First-principles data

Task: estimate the r2SCAN meta-GGA result for ScMnSb2 (scandium manganese antimonide) (No. 129).
Answer: electrons per atom (filled shells, Sc 3d) 1.9, band centre from the Fermi level (filled shells, Sc 3d) -2.18 eV, electrons per atom (filled shells, Mn 3d) 5.6, band centre from the Fermi level (filled shells, Mn 3d) -3.47 eV, electrons per atom (filled shells, Sb 5s) 1.7 and band centre from the Fermi level (filled shells, Sb 5s) -9.83 eV

Task: estimate the r²SCAN+U result for Bi2NiOsO8 (bismuth nickel osmium oxide) (No. 2).
Answer: electrons per atom (filled shells, Os 5d) 4.8, band centre from the Fermi level (filled shells, Os 5d) -6.14 eV, electrons per atom (filled shells, O 2p) 4.9 and band centre from the Fermi level (filled shells, O 2p) -3.42 eV